Simulation summary

## clean Cu(111) single-crystal surface, ordered monolayer of the carboxylic acid C5H10O2 (R-COOH → RCOO* + ½ H2, R = butyl)
r2SCAN+rVV10 on rev-vdW-DF2 geometries results
remark: not checked against measurements; a small difference, which magnifies errors
grafting energy per additional molecule between grafting densities of 3.64 and 4.55 nm⁻² (negative = favourable): -1.1 eV
grafting energy per additional molecule between grafting densities of 4.55 and 5.21 nm⁻² (negative = favourable): -0.9 eV

## clean, unfunctionalized surface of amorphous Al₂O₃, inhibitor layer of (dimethylamino)trimethylsilane (bound by SiMe3(NMe2) → SiC4H12N* + CH3*), 1.11 nm² cell
HSE06-D3(BJ)//r2SCAN+rVV10 results
remark: r2SCAN+rVV10 missed its lab check on layers' densities and losses; one more molecule would fit; one patch of a glass that a learned potential made
differential reaction energy per molecule between coverages of 0 and 0.9 nm⁻²: -2.73 eV
differential reaction energy per molecule between coverages of 0.9 and 1.8 nm⁻²: -0.71 eV

## clean Mo(110) single-crystal surface, ordered monolayer of the phosphonic acid C12H27O3P (R-PO(OH)2 → RPO3* + H2, R = dodecyl)
rev-vdW-DF2 results
remark: not checked against measurements; a small difference, which magnifies errors
grafting energy per additional molecule between grafting densities of 3.58 and 4.09 nm⁻² (negative = favourable): -3.3 eV
grafting energy per additional molecule between grafting densities of 4.09 and 4.77 nm⁻² (negative = favourable): -3.9 eV

## a-SiO₂ (4.1 OH/nm²), inhibitor layer of (3-aminopropyl)triethoxysilane (bound by APTES + H* → SiC7H18NO2* + C2H6O), 1.45 nm² cell
rev-vdW-DF2//r2SCAN+rVV10 results
remark: r2SCAN+rVV10 missed its lab check on layers' densities and losses; one patch of a glass that a learned potential made; the slab has a lower form
differential reaction energy per molecule between coverages of 0 and 0.7 nm⁻²: -1.33 eV
differential reaction energy per molecule between coverages of 0.7 and 1.4 nm⁻²: -1.19 eV
differential reaction energy per molecule between coverages of 1.4 and 2.1 nm⁻²: -0.05 eV